Formula; Space group; Theory; K_0 [GPa]
TaVN; P3m1, no. 156; PET-MAD-S 1.6 (machine-learned potential); 243
B2 WMo; Pm-3m; LDA; 315
TiSe₂; I4₁/amd, no. 141; PBEsol; 51
CsRb₃F₄; Pm-3m, no. 221; LDA; 37